First-principles data

[optB88-vdW] In₃Ga₃Sb₅P [Cm] (remark: doubtful: it includes the strain energy of another functional's geometry): energy of mixing ΔE_mix (reference states: InGaP₂ and InGaSb₂, both in space group Cm) = 33.58 meV per atom